Simulation summary

Calculations on the (11-20) face of VB3 (space group R-3m, rhombohedral) (t_film = 4.4 Å) with r2SCAN+D3(BJ) yield an E_surf of 3.65 J m⁻².